Td-TaIrTe4 was studied in HSE06, where its theoretical band gap in the presence of spin-orbit coupling equals 0.00 eV.